First-principles data

## AlN5Sc4 in I4/m, No. 87
vdW-DF-C09 results
calculated bandgap energy: 0.20 eV